formula & space group & functional & remark & density [g/cc] \\
\hline
Sr$_{3}$Y$_{2}$O$_{6}$ & I4/mmm, #139 & r2SCAN & - & 4.74 \\
AgLa$_4$N & #59 & r2SCAN & elastically unstable & 6.00 \\
Sr2BiCoO6 & I4/m & r2SCAN+U & - & 6.80 \\
UAu2Sn & I4/mmm & r2SCAN & - & 14 \\
BaSrSnSe4 & Ama2 & r2SCAN+rVV10 & - & 4.85 \\
CeCrS$_{3}$ & Pnma, #62 & r2SCAN & - & 4.92 \\
Sr$_{2}$Pt$_{3}$AuAs$_{4}$ & P$\bar{4}$m2, #115 & r2SCAN & - & 10.2 \\
Sc$_{8}$AlC$_{4}$ & I4/m, #87 & r2SCAN & - & 3.23 \\